Simulation summary

Q: What does PET-MAD corrected by r2SCAN give for GaVO4 (space group Fd-3m) (temperature: 1200)?
A: The magnitude of the mean linear thermal expansion coefficient from 300 to 1200 K is 8.8 ppm/°C.

Q: What does DFT-r2SCAN give for Al3BC (space group P63/mmc)?
A: The volumetric mass density is 2.85 g/cc, the ΔE vs. competing phases is 7 meV/atom and the atomization energy per atom is 5.11 eV atom⁻¹.

Q: What does DFT-HSE06 give for LiGeN2 (space group Pna21)?
A: The calculated smallest valence-to-conduction band separation at the same k-point is 0.90 eV and the volumetric mass density is 3.81 g/cc.

Q: What does DFT-r2SCAN give for AlH5K2Na (space group C2/m, No. 12)?
A: The volumetric mass density is 1.66 g/cc, the ΔE vs. competing phases is 27 meV/atom and the atomization energy per atom is 2.30 eV atom⁻¹.

Task: estimate the r2SCAN+rVV10 result for BiFO2Pb (space group P4/nmm, No. 129).
Answer: volume per atom 16.9 Å3/atom

Task: estimate the DFT-HSE06 result for AlLu3O6 (space group P21/c, No. 14).
Answer: calculated electronic band gap 6.59 eV

Task: estimate the r2SCAN+rVV10 result for Na2P3 (space group C2/m, No. 12).
Answer: rigidity modulus 13 GPa and Young's modulus 32 GPa

Q: What does DFT-r2SCAN give for CoF2Li2O4S (space group P-1, No. 2)?
A: The volume per atom is 10.1 Å3/atom.